Computed values

Compound & Symmetry & Theory & Maximum atomic magnetic moment μ$_{max}$ [Bohr magnetons] & net magnetization [T] & Energy change from FM to the most stable non-FM ordering [meV per magnetic atom] \\
\hline
Ca$_{3}$CrO$_{3}$Sb & P6$_{3}$/m & r²SCAN+rVV10 & 2.08 & 0.00 & -169 \\